Calculations on the first transition state in the aqueous cleavage of the Si-C bond of SiF3-CH2Si(OH)3 (a cluster model of SiC or SiCO) by acid hydrolysis with H3O⁺ (3 further explicit waters, etchant at 1 mol/L, associative path; at this point: Si-O forms and H transfer) with B3LYP-D4/C-PCM yield an interatomic distance r(Si-C) for the bond to the departing group of 1.858 Å, a magnitude of the imaginary frequency ν‡ of 193 cm^-1, a length of the forming Si–O bond of 2.235 Å and a forming bond–leaving group bond angle of 165 °.
With ωB97X-D3(BJ), we obtain for the reaction Si(CH₃)₂(N(CH₃)₂)(NH₂)(g) + NH₃(g) → Si(CH₃)(N(CH₃)₂)(NH₂)₂(g) + CH₄(g) a distance between the Si and C atoms of the reacting bond in the first reactant of 1.87 Å, a Mayer bond order of the first reactant's reacting silicon–carbon bond of 1.12, an atomic charge of Si in the first reactant from Hirshfeld population analysis of 0.43 e, a reacting H-N bond distance in reactant 2 of 1.01 Å and a Mayer's bond order for the reacting hydrogen-nitrogen bond in the second-listed reactant of 1.00.
Calculations on the second transition state in the aqueous cleavage of the Si-C bond of SiF3-CH=CH2 (a cluster model of a low-k film, as made or after a plasma) by acid hydrolysis with H3O⁺ (3 further explicit waters, etchant at 1 mol/L, associative path; at this point: Si-O forms, Si-C breaks and 2 H transfers) with B3LYP-D4/C-PCM yield an interatomic distance r(Si-C) for the bond to the departing group of 1.963 Å, a magnitude of the imaginary frequency ν‡ of 876 cm^-1, a length of the forming Si–O bond of 3.294 Å and a forming bond–leaving group bond angle of 54 °.
With ωB97X-D3(BJ), we obtain for the gas-phase formation of SiCl₂(CH₃)₂ and Al(CH₃)₂Cl from SiCl₃CH₃ and Al(CH₃)₃ via ligand exchange a Si–C internuclear separation for the new bond in the first-listed product of 1.85 Å, a Mayer bond order between the newly bonded Si and C atoms in the first product of 1.16, a q_Hirshfeld(Si) in product 1 of 0.38 e, an Al-Cl bond length in the second product (bond formed by the reaction) of 2.11 Å, a Mayer bond order of the second product's new aluminum–chlorine bond of 1.14 and a Hirshfeld charge at the Al center of the second product of 0.58 e.